Calculated properties

[DFT (PBEsol)] hcp Ru [P6_3/mmc, no. 194], Sb_Ru, 1 in 36: density of states within about 0.4 eV of the Fermi level = 0.830 states/eV per atom
[HSE06 hybrid DFT] WPt14Pd [P4/mmm, no. 123], Ni_Pt (site 1 of 5), 1 in 28: density of states within about 0.4 eV of the Fermi level = 0.731 states/eV per atom, spin polarisation near the Fermi level = -17.31 %, largest spin moment on one atom = 1.563 μB
[r²SCAN+rVV10] La8SnBi3Te4 [R-3m, no. 166], neutral v_La (next to 3 Bi and 3 Te), 32-atom cell: density of states within about 0.4 eV of the Fermi level = 0.291 states/eV per atom
[r²SCAN+D3(BJ)-ATM] AlB2-type YSi2, Mg_Y, 1 in 8: density of states within about 0.4 eV of the Fermi level = 0.484 states/eV per atom
[HSE12s] Nb2Pd4InGa [Pmmm, no. 47], Li_Pd, 1 in 16: density of states within about 0.4 eV of the Fermi level = 0.523 states/eV per atom
[HSE06 hybrid DFT] Ba5Ga5Sn [P-6m2] (remark: doubtful): density of states within about 0.4 eV of the Fermi level = 0.272 states/eV per atom
[r²SCAN-L] GeSi7C7Sn [P3m1, no. 156], In_Si (site 4 of 7), 1 in 21: density of states within about 0.4 eV of the Fermi level = 0.066 states/eV per atom
[r²SCAN+SOC] La2AuAl7 [P4mm, no. 99], Pb_Al (site 2 of 5), 1 in 28: density of states within about 0.4 eV of the Fermi level = 0.377 states/eV per atom